First-principles data

crystal; space group; system; theory; average DOS within approximately ±0.2 eV of the Fermi level [states/eV per atom]
(1 0 1)-oriented tetragonal CuIr₄ surface; I4/m, No. 87; 12.8 Å film; LDA; 0.958